Q: What does PBE give for ferroelectric sodium nitrite (-1% uniaxial strain along [010])?
A: The mean electron mass is 3.03 m_e.

Task: estimate the PBEsol result for CdMgSTe in R3m.
Answer: mean electron mass 0.14 m_e

Task: estimate the LDA result for Ge₇Si₅ in Cm (remark: doubtful).
Answer: mean electron mass 0.26 m_e

Q: What does PBEsol give for Li₄BaN₂ in I4₁/amd?
A: The mean electron mass is 0.29 m_e.

Q: What does PBE give for half-Heusler ZrCoSb?
A: The mean electron mass is 1.75 m_e.

Task: estimate the r2SCAN result for Sn2Ge2SeTe3 in Cm (+0.8% uniaxial strain along [001]).
Answer: mean electron mass 0.18 m_e

Task: estimate the r2SCAN result for h-BN in P63/mmc (+2% uniaxial strain along [11-20], other dimensions held).
Answer: mean electron mass 0.55 m_e

Task: estimate the PBE result for zinc metatitanate (ZnTiO₃) in C2/m (remark: doubtful).
Answer: mean electron mass 2.71 m_e